{"compound": "rhombohedral NiO₃Sn", "space_group": "No. 148", "method": "r2SCAN+U", "remark": "the crystal is unstable", "ΔE for O₂ release [eV per molecule]": 4.41}
{"compound": "rhombohedral Mg₂MnO₆W", "space_group": "No. 146", "method": "r2SCAN+U", "remark": "the crystal is unstable", "ΔE for O₂ release [eV per molecule]": 6.28}
{"compound": "trigonal Cr₂O₆U", "space_group": "No. 162", "method": "r2SCAN+U", "ΔE for O₂ release [eV per molecule]": 1.52, "mass of O₂ liberated in step 1 per unit mass of starting material [%]": 1.8}
{"compound": "NaHgAsO4", "space_group": "Cmcm", "method": "DFT (r2SCAN)", "remark": "the crystal is unstable", "ΔE for O₂ release [eV per molecule]": 0.88}
{"compound": "triclinic CuLi₂O₈W₂", "space_group": "No. 2", "method": "r2SCAN+U", "ΔE for O₂ release [eV per molecule]": 3.53, "mass of O₂ liberated in step 1 per unit mass of starting material [%]": 2.8}
{"compound": "monoclinic IrMgO₄", "space_group": "No. 14", "method": "DFT (r2SCAN)", "remark": "the crystal is unstable", "ΔE for O₂ release [eV per molecule]": -1.21}
{"compound": "orthorhombic Ba₂IrO₅", "space_group": "No. 62", "method": "DFT (r2SCAN)", "ΔE for O₂ release [eV per molecule]": 3.08, "mass of O₂ liberated in step 1 per unit mass of starting material [%]": 2.1}
{"compound": "In2Si2O7", "space_group": "C2/m", "system": "species: O2", "method": "DFT (r2SCAN)", "ΔE for O₂ release [eV per molecule]": 6.33, "mass of O₂ liberated in step 1 per unit mass of starting material [%]": 12.1}
{"compound": "triclinic Ba₂O₂₄Ti₁₁", "space_group": "No. 1", "system": "species: O2", "method": "DFT (r2SCAN)", "ΔE for O₂ release [eV per molecule]": 7.70, "mass of O₂ liberated in step 1 per unit mass of starting material [%]": 2.5}
{"compound": "double perovskite CaIrO₆Sr₂", "method": "DFT (r2SCAN)", "ΔE for O₂ release [eV per molecule]": 3.20, "mass of O₂ liberated in step 1 per unit mass of starting material [%]": 5.3}
{"compound": "CrTiTaO6", "space_group": "P42nm", "method": "r2SCAN+U", "ΔE for O₂ release [eV per molecule]": 7.18, "mass of O₂ liberated in step 1 per unit mass of starting material [%]": 2.1}
{"compound": "monoclinic IrO₆ScSr₂", "space_group": "No. 12", "method": "DFT (r2SCAN)", "ΔE for O₂ release [eV per molecule]": 3.71, "mass of O₂ liberated in step 1 per unit mass of starting material [%]": 5.0}